First-principles data

Crystal	System	Functional	Remark	Spin-up minus spin-down s-electron count in the atomic PAW sphere [electrons]	on-site p spin magnetisation within the PAW radius [electrons]
amorphous InGaZnO4 with a low mass density of 5.53 g cm⁻³	O atom (neighbours Ga at 1.81 Å (which has 3 O), Zn at 1.96 Å (4 O), In at 2.07 Å (5 O); 2.7 Å from the defect) at an O vacancy (charge +1; the missing O was bonded to 2 In, 1 Ga and 1 Zn; nearest metals Zn at 1.7 Å, Ga at 1.9 Å, In at 2.3 Å, In at 2.7 Å and Zn at 3.8 Å)	LAK on r²SCAN geometries	a learned potential made the glass; this form is never the stable one in HSE06	0.003	0.067